PBEsol run on S-doped Σ3 (112)[1-10] symmetric tilt grain boundary of fcc Cu, one impurity atom per 0.63 nm² (remark: only its sign in r2SCAN was checked against measurements) finished: Rice-Wang change in work of separation per solute atom, solute at its most stable site on either fracture surface (negative if embrittling) = -1.98 eV
r²SCAN run on Si on the Ni site at the coincidence interface between NiAl(110) and Ta-terminated TaN(0001) in the WC structure, 1 solute per 1.51 nm², 13:20 surface unit cell match, twist angle 16.1°, TaN strain 1.5% and -0.6% (remark: this method missed its lab check; an idealized interface, with no sites tried inside the TaN; the host has moments that may be an artifact; the conductor would break within itself first) finished: free-surface minus interface segregation energy per solute atom (Rice-Wang, negative = embrittling), with the solute on the TaN fracture surface = -0.36 eV, ΔW_sep/A, solute on the TaN fracture surface = -0.04 J/m2
RPBE run on substitutional Ti on the Si site at the Si-terminated CoSi2(111)/β-Si3N4(0001) coincidence interface, 1 solute per 0.49 nm², 4:1 surface unit cell match, twist angle 0°, Si3N4 strain -1.2% and -1.2% (remark: the same calculation in r2SCAN missed its lab check; an idealized interface, with no sites tried inside the Si3N4; the fracture surfaces are metastable) finished: free-surface minus interface segregation energy per solute atom (Rice-Wang, negative = embrittling), with the solute on the CoSi2 fracture surface = -0.06 eV
r²SCAN run on N at the coincidence-site interface formed by joining Ir(111) to Ti(0001), area per solute 1.02 nm², surface cell ratio 16:13, relative rotation 13.9°, residual Ti strain 2.7% / 2.7% (remark: this method missed its lab check; an idealized interface, with no sites tried inside the Ti; the interface's composition is only metastable; a lower structure may exist; the conductor would break within itself first) finished: Rice-Wang change in work of separation per solute atom, solute on the Ti fracture surface (negative if embrittling) = -0.99 eV, change in ideal work of separation per area, solute remaining on the Ti surface = -0.15 J/m2
r²SCAN run on B at the (21-31) twin boundary in hcp Ru, one solute atom per 0.93 nm² (remark: only its sign was checked against measurements; the host has moments that may be an artifact) finished: solute-induced change in the work of separation per solute atom in the Rice-Wang model, solute staying where cleavage leaves it (negative = embrittling) = 0.47 eV, change in work of separation per area, solute retained at the site exposed by cleavage = 0.08 J/m2
PBEsol run on W replacing Co at the Σ11 (113)[1-10] STGB in fluorite-structure CoSi2, one impurity atom per 0.94 nm² (remark: not checked against measurements; the fracture surfaces are metastable) finished: solute-induced change in the work of separation per solute atom in the Rice-Wang model, solute staying where cleavage leaves it (negative = embrittling) = 0.68 eV
r²SCAN run on Mo at the Ru(0001)/TiN(111) coincidence interface with N-terminated TiN, 1 solute per 1.01 nm², 16:13 surface unit cell match, twist angle 13.9°, TiN strain 0.3% and 0.3% (remark: this method missed its lab check; an idealized interface, with no sites tried inside the TiN) finished: Rice-Wang change in work of separation per solute atom, solute on the Ru fracture surface (negative if embrittling) = 0.59 eV, change in ideal work of separation per area, solute remaining on the Ru surface = 0.09 J/m2
rev-vdW-DF2 run on O at the coincidence interface between Cu(111) and bilayer graphene, 0.66 nm² per solute atom, 12:13 coincidence of surface unit cells, 16.1° in-plane rotation, strain in graphene of -1.5% and -1.5% (remark: the same calculation in r2SCAN missed its lab check; an idealized interface, with no sites tried inside the graphene) finished: Rice-Wang change in work of separation per solute atom, solute on the Cu fracture surface (negative if embrittling) = -0.14 eV